{"formula": "bare cobalt(0001) versus amorphous SiO2, OH coverage 4.1 nm⁻²", "case": "initial uptake of WF6 with no inhibitor, precursor partial pressure 10 Pa", "xc": "transition-state theory on optB88-vdW//r2SCAN+rVV10 (no better than guessing on published processes)", "remark": "r2SCAN+rVV10 missed its lab check on sticking probabilities; first steps on ideal surfaces, not a film's selectivity; one patch of a glass that a learned potential made; the limits are for a further step that takes 1 s or no time; the slab has a lower form; this approach missed its lab check on selectivity; uptake on Co(0001) may be too high", "log10 uptake-rate ratio, Co(0001) over SiO2, at 250 °C (lower bound)": -5.3, "log10 uptake-rate ratio, Co(0001) over SiO2, at 400 °C (lower bound)": -6.7, "log10 uptake-rate ratio, Co(0001) over SiO2, at 550 °C (lower bound)": -7.6, "maximum log10 ratio of uptake rates, Co(0001) over SiO2, at 250 °C (upper bound)": 4.2, "maximum log10 ratio of uptake rates, Co(0001) over SiO2, at 400 °C (upper bound)": 3.5, "maximum log10 ratio of uptake rates, Co(0001) over SiO2, at 550 °C (upper bound)": 3.1}